Compound; Symmetry; Theory; Result
Mg2ZnN2 (magnesium zinc nitride); I4/mmm; r²SCAN; magnetization M 0.0 μ_B/atom
Sc6RhTe2 (scandium rhodium telluride); P-62m; r²SCAN; "D_calc 5.26 g/cm³; decomposition energy (negative if stable) 0 meV per atom; crystal binding energy relative to isolated atoms 4.66 eV per atom; DOS at the Fermi level 0.91 per eV per atom"